Simulation summary

At the PBEsol (partly with r2SCAN force constants) + T-matrix and Boltzmann transport level, P substituting for Te in ZnTe (q = -1, no scattering by free electrons or holes) (remark: the same calculation in r2SCAN missed its lab check on dopants that give free carriers; the defect's scattering is probably a little low) shows a threshold defect concentration (lowering the lattice thermal conductivity at 300 K by 10%) of 3.6e+19 cm⁻³ and a threshold defect concentration (lowering the lattice thermal conductivity at 300 K by 50%) of 4.1e+20 cm⁻³.
According to PBEsol (partly with r2SCAN force constants) + T-matrix and Boltzmann transport, Ir on C's site in C in Fd-3m (charge -1, no free-carrier scattering) (remark: the same calculation in r2SCAN missed its lab check on dopants that give free carriers; from a small supercell, whose images affect the defect strongly; the force constants are rough) has a threshold defect concentration (lowering the lattice thermal conductivity at 300 K by 10%) of 8.4e+17 cm⁻³ and a threshold defect concentration (lowering the lattice thermal conductivity at 300 K by 50%) of 1.2e+19 cm⁻³.
At the HSE06 (partly with r2SCAN force constants) + T-matrix and Boltzmann transport level, Cl substituting for O in alpha-Ga$_2$O$_3$ in R-3c, #167 (q = +1, w/o free-carrier scattering, directional avg.) (remark: the same calculation in r2SCAN missed its lab check on dopants that give free carriers; the defect's scattering is probably a little low) shows a threshold defect concentration (lowering the lattice thermal conductivity at 300 K by 10%) of 1.1e+20 cm⁻³.
According to HSE06 (partly with r2SCAN force constants) + T-matrix and Boltzmann transport, interstitial Co in α-Al2O3 in R-3c (charge +1, 2 unpaired electrons, no free-carrier scattering, averaged over directions) (remark: the same calculation in r2SCAN missed its lab check on dopants that give free carriers; the defect's scattering is probably a little low; leaves out scattering by the defect's spin or reorientation) has a threshold defect concentration (lowering the lattice thermal conductivity at 300 K by 10%) of 3.2e+19 cm⁻³ and a threshold defect concentration (lowering the lattice thermal conductivity at 300 K by 50%) of 5.5e+20 cm⁻³.